Ba2TeSe3 [P21] was studied in r2SCAN+rVV10, where its magnetic moment per atom equals 0.0 μB per atom.
CaFeO(AsO4) [C2/c] was studied in r2SCAN meta-GGA, where its magnetic moment per atom equals 0.0 μB per atom.
SrCu₂Ge₂ [P4/nmm] was studied in r2SCAN meta-GGA, where its magnetic moment per atom equals 0.0 μB per atom.
Within r2SCAN meta-GGA, KTcO(AsO₄) [C2/c] is found to have a magnetic moment per atom of 0.3 μB per atom.
LaNi2B2 [I4/mmm] was studied in DFT (PBE), where its magnetic moment per atom equals 0.0 μB per atom.
PdSbTe [P2₁3] was studied in r2SCAN+rVV10, where its magnetic moment per atom equals 0.0 μB per atom.
Cs₄Au₄Hg [P3̄m1] was studied in DFT (PBE), where its magnetic moment per atom equals 0.0 μB per atom.
Within r2SCANh, barium selenate (BaSeO₄) [Pnma] is found to have a magnetic moment per atom of 0.0 μB per atom.
Within r2SCAN+U, CsRbV₂F₆ [Fm3̄m] is found to have a magnetic moment per atom of 0.0 μB per atom.
Ge₂ClF₇ [R3m] was studied in r2SCAN+D4, where its magnetic moment per atom equals 0.0 μB per atom.
Within r2SCAN+U, manganese fluorosilicate (MnSiF₆) [P3̄1c] (remark: the magnetic order is undecided) is found to have a magnetic moment per atom of 0.0 μB per atom.
Within r2SCAN+rVV10, Al₂TeSe₂ [I4₁md] is found to have a magnetic moment per atom of 0.0 μB per atom.
HfWO5 [P-1] was studied in DFT (PBE), where its magnetic moment per atom equals 0.0 μB per atom.
HgZnGeS₄ [I4̄] was studied in DFT (PBEsol), where its magnetic moment per atom equals 0.0 μB per atom.
Na₂TiO₃ [C2/m] was studied in HSE06 hybrid DFT, where its magnetic moment per atom equals 0.0 μB per atom.
bismuth antimonide (BiSb) [Pnma] was studied in r2SCAN+D4, where its magnetic moment per atom equals 0.0 μB per atom.